First-principles data

crystal; case; method; remark; direction-averaged optical permittivity
P21/c-phase Hf0.5Zr0.5O2 with 3.12% of the cation sites taken by La and 1.56% of the anion sites taken by F; no applied stress, one SQS realization with cell contents Zr16Hf15LaO63F; r2SCAN meta-GGA; not checked against measurements; 4.67
tetragonal P42/nmc phase of ZrO2 with Al (3.12% of cation sites) and Sc (3.12% of cation sites), charge-balanced by vacancies on 1.56% of the O sublattice; no applied stress, one SQS realization with cell contents Zr30AlScO63; r2SCAN meta-GGA; not checked against measurements; 5.00
Be-doped tetragonal (P42/nmc) HfO2 with Be on 3.12% of cation sites and compensating vacancies on 1.56% of O sites; in-plane cell vectors of the polar phase's (001) plane scaled by 0% biaxial strain, own orientation of lowest energy, one special quasi-random Hf31BeO63 cell; DFT (PBEsol); "not checked against measurements; the tetragonal cell is distorted, and is tetragonal only on average"; 5.04
polar orthorhombic Hf0.5Zr0.5O2 (space group Pca2_1) with 6.25% of the cations replaced by Y and 3.12% of the anions replaced by F; no applied stress, one SQS realization with cell contents Hf15Zr15Y2O62F2; DFT (PBEsol); not checked against measurements; 5.19
tetragonal (P42/nmc) HfO2 co-doped with 12.5 at.% Sc and 12.5 at.% Ta (cation basis); no applied stress, one SQS realization with cell contents Hf24Sc4Ta4O64; DFT-LDA; "not checked against measurements; the tetragonal cell is distorted, and is tetragonal only on average"; 5.28
tetragonal (P42/nmc) ZrO2 with La on 6.25% of the cation sites, Si on 3.12% of the cation sites and compensating vacancies on 1.56% of the O sites; stress-free, one quasi-random Zr29La2SiO63 cell; r2SCAN+rVV10; not checked against measurements; 5.00
polar orthorhombic (Pca21) ZrO2 with Al on 6.25% of the cation sites and Ta on 6.25% of the cation sites; stress-free, one quasi-random Zr28Al2Ta2O64 cell; DFT-LDA; not checked against measurements; 5.45
monoclinic HfO2 (P21/c) alloyed with La and Nb at 12.5% and 12.5% of the metal sites, respectively; no applied stress, one SQS realization with cell contents Hf24La4Nb4O64; DFT (PBEsol); not checked against measurements; 5.22
tetragonal Hf0.5Zr0.5O2 (P42/nmc); in-plane cell vectors of the polar phase's (011) plane scaled by -2% biaxial strain, own orientation of lowest energy, one special quasi-random Hf16Zr16O64 cell; r2SCAN meta-GGA; "not checked against measurements; the tetragonal cell is distorted, and is tetragonal only on average"; 4.87
polar orthorhombic Hf0.5Zr0.5O2 (space group 29) with cation-site Sr at 9.38% and compensating O vacancies on 4.69% of the O sublattice; no applied stress, one SQS realization with cell contents Zr15Hf14Sr3O61; HSE06 hybrid DFT; not checked against measurements; 4.36
monoclinic (P21/c) Hf0.25Zr0.75O2 with Gd on 12.5% of the cation sites and compensating vacancies on 3.12% of the O sites; stress-free, one quasi-random Zr21Hf7Gd4O62 cell; HSE06 hybrid DFT; not checked against measurements; 4.34
monoclinic (P21/c) HfO2 with Gd on 6.25% of the cation sites, Ce on 3.12% of the cation sites and compensating vacancies on 1.56% of the O sites; stress-free, one quasi-random Hf29Gd2CeO63 cell; DFT (PBEsol); not checked against measurements; 5.01
polar orthorhombic (Pca21) HfO2 with Gd on 6.25% of the cation sites, Si on 3.12% of the cation sites and compensating vacancies on 1.56% of the O sites; stress-free, one quasi-random Hf29Gd2SiO63 cell; HSE06 hybrid DFT; not checked against measurements; 4.32
Ni-doped tetragonal (P42/nmc) ZrO2 with Ni on 6.25% of cation sites and compensating vacancies on 3.12% of O sites; no applied stress, one SQS realization with cell contents Zr30Ni2O62; HSE06 hybrid DFT; "not checked against measurements; the tetragonal cell is distorted, and is tetragonal only on average"; 4.65
Sr-doped tetragonal (P42/nmc) Hf0.5Zr0.5O2 with Sr on 3.12% of cation sites and compensating vacancies on 1.56% of O sites; no applied stress, one SQS realization with cell contents Zr16Hf15SrO63; r2SCAN+rVV10; "not checked against measurements; the tetragonal cell is distorted, and is tetragonal only on average; the atoms moved further after the cell was relaxed, which leaves some stress"; 4.86
HfO2 (polar orthorhombic, No. 29) doped with La and Ta on 6.25% and 6.25% of the cation sites respectively; no applied stress, one SQS realization with cell contents Hf28La2Ta2O64; HSE06 hybrid DFT; not checked against measurements; 4.46
Er-doped monoclinic ZrO2 (P21/c) with Er on 18.8% of cation sites and charge-compensating vacancies on 4.69% of O sites; no applied stress, one SQS realization with cell contents Zr26Er6O61; r2SCAN meta-GGA; not checked against measurements; 4.60
monoclinic Hf0.5Zr0.5O2 (P21/c) alloyed with Al and P at 9.38% and 9.38% of the metal sites, respectively; no applied stress, one SQS realization with cell contents Hf13Zr13Al3P3O64; r2SCAN+rVV10; not checked against measurements; 4.40
Ga-doped tetragonal (P42/nmc) Hf0.5Zr0.5O2 with Ga on 12.5% of cation sites and compensating vacancies on 3.12% of O sites; in-plane cell vectors of the polar phase's (111) plane scaled by 0% biaxial strain, own orientation of lowest energy, one special quasi-random Hf14Zr14Ga4O62 cell; DFT-LDA; "not checked against measurements; the tetragonal cell is distorted, and is tetragonal only on average"; 5.19
Hf0.5Zr0.5O2 (polar orthorhombic, No. 29) doped with Lu and Ta on 6.25% and 6.25% of the cation sites respectively; no applied stress, one SQS realization with cell contents Hf14Zr14Lu2Ta2O64; HSE06 hybrid DFT; not checked against measurements; 4.56
vacancy-compensated 12.5 cation% Y-doped HfO2 in the polar Pca21 structure (3.12% of O sites vacant, layer-by-layer dopant filling of adjoining cation planes stacked along a); Hf28Y4O62 supercell, cell shape and volume relaxed to zero stress; HSE06 hybrid DFT; not checked against measurements; 4.29
tetragonal (P42/nmc) HfO2 with Y on 6.25% of the cation sites and compensating vacancies on 1.56% of the O sites; clamped to the polar phase's (111) plane at -1% biaxial strain, in its own lowest orientation, one quasi-random Hf30Y2O63 cell; DFT (PBEsol); "not checked against measurements; the tetragonal cell is distorted, and is tetragonal only on average"; 5.09
Sc-doped tetragonal (P42/nmc) ZrO2 with Sc on 6.25% of cation sites and compensating vacancies on 1.56% of O sites; in-plane cell vectors of the polar phase's (001) plane scaled by -1% biaxial strain, own orientation of lowest energy, one special quasi-random Zr30Sc2O63 cell; r2SCAN meta-GGA; not checked against measurements; 5.03
Mn-doped monoclinic HfO2 (P21/c) with Mn on 9.38% of cation sites and charge-compensating vacancies on 4.69% of O sites; no applied stress, one SQS realization with cell contents Hf29Mn3O61; r2SCAN+rVV10; not checked against measurements; 4.52
P21/c ZrO2 containing clusters of neighboring substitutional Si atoms at an overall cation fraction of 12.5%; Zr28Si4O64 supercell, cell shape and volume relaxed to zero stress; HSE06 hybrid DFT; not checked against measurements; 4.32
tetragonal (P42/nmc) Hf0.5Zr0.5O2 with Y on 6.25% of the cation sites and compensating vacancies on 1.56% of the O sites; clamped to the polar phase's (001) plane at +2% biaxial strain, in its own lowest orientation, one quasi-random Hf15Zr15Y2O63 cell; r2SCAN+rVV10; "not checked against measurements; the tetragonal cell is distorted, and is tetragonal only on average"; 4.59
monoclinic (P21/c) Hf0.5Zr0.5O2 with Y on 18.8% of the cation sites and compensating vacancies on 4.69% of the O sites; stress-free, one quasi-random Hf13Zr13Y6O61 cell; HSE06 hybrid DFT; not checked against measurements; 4.18
polar orthorhombic HfO2 (space group 29) with cation-site Ca at 6.25% and compensating O vacancies on 3.12% of the O sublattice; no applied stress, one SQS realization with cell contents Hf30Ca2O62; r2SCAN meta-GGA; not checked against measurements; 4.58
Co-doped tetragonal (P42/nmc) Hf0.5Zr0.5O2 with Co on 3.12% of cation sites and compensating vacancies on 1.56% of O sites; no applied stress, one SQS realization with cell contents Zr16Hf15CoO63; DFT-LDA; "not checked against measurements; the cell is held, and may deform if free"; 5.44
Mg-doped tetragonal (P42/nmc) Hf0.5Zr0.5O2 with Mg on 3.12% of cation sites and compensating vacancies on 1.56% of O sites; in-plane cell vectors of the polar phase's (111) plane scaled by +1% biaxial strain, own orientation of lowest energy, one special quasi-random Zr16Hf15MgO63 cell; r2SCAN+rVV10; "not checked against measurements; the tetragonal cell is distorted, and is tetragonal only on average"; 4.84
Gd-doped tetragonal (P42/nmc) HfO2 with Gd on 6.25% of cation sites and compensating vacancies on 1.56% of O sites; in-plane cell vectors of the polar phase's (001) plane scaled by -2% biaxial strain, own orientation of lowest energy, one special quasi-random Hf30Gd2O63 cell; DFT (PBEsol); not checked against measurements; 5.15
Gd-doped tetragonal (P42/nmc) Hf0.5Zr0.5O2 with Gd on 12.5% of cation sites and compensating vacancies on 3.12% of O sites; in-plane cell vectors of the polar phase's (111) plane scaled by 0% biaxial strain, own orientation of lowest energy, one special quasi-random Hf14Zr14Gd4O62 cell; r2SCAN+rVV10; "not checked against measurements; the tetragonal cell is distorted, and is tetragonal only on average; nearer to cubic than to tetragonal"; 4.82